With RPBE//rev-vdW-DF2, we obtain for Ru(cyclo[CH2CHCHCHCHCH])(C6H6)* on the Ru(10-11) surface (remark: the same calculation in rev-vdW-DF2 missed its lab check) a formation energy E_f with respect to solid ruthenium and gaseous CH4 and H2 of 13.57 eV.
With r2SCAN+rVV10//rev-vdW-DF2, we obtain for the cyclic adsorbate cyclo[CH2CHCHCHCHCH] on a Mo(111) slab (remark: the same calculation in rev-vdW-DF2 missed its lab check) a formation energy referenced to gas-phase CH4 and H2 of 5.05 eV.